amorphous SiO2/largely crystalline HfO2 with an oxide layer of 75% Pb and 25% V by r²SCAN with HSE06's opening (remark: a learned potential made the glass) -> calculated energy gap of the slab 3.556 eV
Pd(111) on NaCl(001) (rock salt structure) by r²SCAN+rVV10 -> interfacial separation 2.75 Å